Simulation summary

At the r²SCANh level, SnK$_{2}$Br$_{4}$ (space group C2/m) shows a calculated lowest direct bandgap of 3.374 eV.